Formula  Symmetry  Case  Theory  Computed band gap [eV]
VWAsP  Pmn2_1  (100) surface plane, film 9.8 angstroms in thickness  HSE06  0.0